Simulation summary

When an In atom (bonded to 6 O at 2.11 to 2.36 Å) in am-In2O3 (quenched structure 2, no defects) is calculated with r2SCAN (remark: such values missed their lab check, which had only other elements; a learned potential made the glass), the quadrupole coupling C_Q of ¹¹⁵In is -144 MHz and the field-gradient asymmetry η is 0.57.